Computed values

[r²SCAN] amorphous InGaZnO4 with a low mass density of 5.53 g cm⁻³, In atom (bonded to 5 O; 3.38 Å from the defect) at an O vacancy (charge 0; the missing O was bonded to 1 In and 2 Ga; nearest metals Ga at 1.5 Å, In at 1.7 Å, Ga at 2.5 Å, Zn at 3.3 Å and In at 3.4 Å) (remark: such values missed their lab check, which had only other elements; a learned potential made the glass): ¹¹⁵In quadrupolar coupling constant C_Q = 303 MHz, quadrupolar asymmetry parameter ηQ = 0.62
[HSE06 on r2SCAN geometries] amorphous phase of In-Ga-Zn-O with 3:1:1 cation stoichiometry, In atom (bonded to 5 O; 2.06 Å from the defect) at an O vacancy (charge 0; the missing O was bonded to 3 In and 1 Ga; nearest metals In at 2.1 Å, In at 2.1 Å, Ga at 2.2 Å, In at 2.4 Å and In at 2.6 Å) (remark: such values missed their lab check, which had only other elements; a learned potential made the glass; it may ionize in a larger cell): ¹¹⁵In quadrupolar coupling constant C_Q = -218 MHz
[HSE06 on r2SCAN geometries] am-In2O3, In atom (bonded to 5 O; 3.76 Å from the defect) at an O vacancy holding two H (charge +2; as one H on metal and a hydroxyl; the missing O was bonded to 4 In; nearest metals In at 2.1 Å, In at 2.5 Å, In at 2.8 Å, In at 2.9 Å and In at 3.5 Å) (remark: such values missed their lab check, which had only other elements; a learned potential made the glass): ¹¹⁵In quadrupolar coupling constant C_Q = 202 MHz
[LAK on r2SCAN geometries] amorphous In-Ga-Zn oxide (In:Ga:Zn = 10:1:1), In atom (bonded to 5 O; to 4 O without the defect; 2.90 Å from the defect) at interstitial H (charge -1; as a hydroxyl; nearest metals In at 2.6 Å, In at 2.6 Å, In at 2.8 Å, In at 2.9 Å and In at 3.0 Å) (remark: such values missed their lab check, which had only other elements; a learned potential made the glass; it may ionize in a larger cell; metals trap two of the electrons, and in HSE06 such forms are almost never as stable as charge +1; includes a lasting rearrangement of the glass): ¹¹⁵In quadrupolar coupling constant C_Q = 101 MHz
[LAK on r2SCAN geometries] amorphous phase of In-Ga-Zn-O with 5:1:3 cation stoichiometry, In atom (bonded to 6 O; 3.02 Å from the defect) at interstitial H (charge +1; as a hydroxyl; nearest metals In at 2.5 Å, In at 2.6 Å, In at 2.7 Å, In at 2.7 Å and In at 3.0 Å) (remark: such values missed their lab check, which had only other elements; a learned potential made the glass): ¹¹⁵In quadrupolar coupling constant C_Q = 117 MHz
[r²SCAN] amorphous phase of In-Ga-Zn-O with 4:1:1 cation stoichiometry, In atom (bonded to 6 O; 3.95 Å from the defect) at interstitial H (charge -1; as H on metal; nearest metals In at 1.9 Å, Zn at 2.0 Å, In at 2.0 Å, Ga at 3.2 Å and In at 3.5 Å) (remark: such values missed their lab check, which had only other elements; a learned potential made the glass; usually not the lowest form at this charge): ¹¹⁵In quadrupolar coupling constant C_Q = 173 MHz, quadrupolar asymmetry parameter ηQ = 0.26
[r²SCAN] amorphous ternary oxide containing indium and gallium in a mole ratio of 3 to 1, In atom (bonded to 5 O at 2.04 to 2.25 Å) (the lower in coupling of 2 such), no defects, quench #1 (remark: such values missed their lab check, which had only other elements; a learned potential made the glass; the sign means little, as η is near 1): ¹¹⁵In quadrupolar coupling constant C_Q = 222 MHz, quadrupolar asymmetry parameter ηQ = 0.97
[HSE06 on r2SCAN geometries] amorphous phase of In-Ga-Zn-O with 3:1:2 cation stoichiometry, In atom (bonded to 5 O; 2.87 Å from the defect) at an O vacancy holding one H (charge +1; as H on metal; the missing O was bonded to 2 In and 2 Zn; nearest metals Zn at 1.8 Å, In at 2.1 Å, In at 2.5 Å, Zn at 2.6 Å and In at 3.1 Å) (remark: such values missed their lab check, which had only other elements; a learned potential made the glass): ¹¹⁵In quadrupolar coupling constant C_Q = -339 MHz
[r²SCAN] amorphous phase of In-Ga-Zn-O with 2:1:1 cation stoichiometry, In atom (bonded to 5 O at 2.05 to 2.17 Å), no defects, quench #1 (remark: such values missed their lab check, which had only other elements; a learned potential made the glass): ¹¹⁵In quadrupolar coupling constant C_Q = 252 MHz, quadrupolar asymmetry parameter ηQ = 0.87
[r²SCAN] amorphous ternary oxide containing indium and zinc in a mole ratio of 2 to 1, In atom (bonded to 6 O; 3.84 Å from the defect) at interstitial H (charge -1; as a hydroxyl; nearest metals In at 2.3 Å, Zn at 2.3 Å, In at 2.4 Å, In at 2.5 Å and In at 2.9 Å) (remark: such values missed their lab check, which had only other elements; a learned potential made the glass; it may ionize in a larger cell; metals trap two of the electrons, and in HSE06 such forms are almost never as stable as charge +1; includes a lasting rearrangement of the glass): ¹¹⁵In quadrupolar coupling constant C_Q = 255 MHz, quadrupolar asymmetry parameter ηQ = 0.83
[HSE06 on r2SCAN geometries] amorphous In-Ga oxide (In:Ga = 1:5), In atom (bonded to 6 O; 3.06 Å from the defect) at interstitial H (charge -1; as H on metal; nearest metals Ga at 1.7 Å, In at 2.3 Å, Ga at 2.5 Å, In at 2.8 Å and In at 3.1 Å) (remark: such values missed their lab check, which had only other elements; a learned potential made the glass; usually not the lowest form at this charge): ¹¹⁵In quadrupolar coupling constant C_Q = -163 MHz
[LAK on r2SCAN geometries] amorphous In-Zn oxide (In:Zn = 5:1), In atom (bonded to 6 O at 2.06 to 2.35 Å), defect-free, quenched sample 1 (remark: such values missed their lab check, which had only other elements; a learned potential made the glass): ¹¹⁵In quadrupolar coupling constant C_Q = 158 MHz
[HSE06 on r2SCAN geometries] amorphous phase of In-Ga-Zn-O with 2:2:1 cation stoichiometry, In atom (bonded to 5 O; 2.48 Å from the defect) at interstitial H (charge -1; as a hydroxyl; nearest metals Zn at 2.4 Å, Ga at 2.5 Å, In at 2.5 Å, In at 3.0 Å and Ga at 3.2 Å) (remark: such values missed their lab check, which had only other elements; a learned potential made the glass; it may ionize in a larger cell; metals trap two of the electrons, and in HSE06 such forms are almost never as stable as charge +1): ¹¹⁵In quadrupolar coupling constant C_Q = -172 MHz
[r²SCAN] amorphous phase of In-Ga-Zn-O with 1:1:2 cation stoichiometry, In atom (bonded to 6 O at 2.13 to 2.37 Å), no defects, quench #3 (remark: such values missed their lab check, which had only other elements; a learned potential made the glass): ¹¹⁵In quadrupolar coupling constant C_Q = -125 MHz, quadrupolar asymmetry parameter ηQ = 0.71
[HSE06 on r2SCAN geometries] amorphous phase of In-Ga-Zn-O with 2:1:3 cation stoichiometry, In atom (bonded to 6 O; 2.82 Å from the defect) at interstitial H (charge +1; as a hydroxyl; nearest metals Ga at 2.4 Å, In at 2.6 Å, In at 2.7 Å, In at 2.8 Å and In at 3.1 Å) (remark: such values missed their lab check, which had only other elements; a learned potential made the glass): ¹¹⁵In quadrupolar coupling constant C_Q = 182 MHz
[r2SCAN with semicore states] amorphous ternary oxide containing indium and zinc in a mole ratio of 1 to 1, In atom (bonded to 6 O at 2.08 to 2.27 Å), no defects, quench #2 (remark: such values missed their lab check, which had only other elements; a learned potential made the glass): ¹¹⁵In quadrupolar coupling constant C_Q = 135 MHz